Calculated properties

Task: estimate the DD-PBE0 on HSE06 geometries result for V_Ga in zinc-blende gallium arsenide [F-43m] (charge 0, spin 3/2, about C3v symmetry, nucleus: As with 3 Ga at 2.45 to 2.46 Å, 3.85 Å from the atom with the most spin, mean of 3 alike) (remark: rough, as it's sensitive to the k-mesh).
Answer: ⁷⁵As nuclear quadrupole coupling constant 37.8 MHz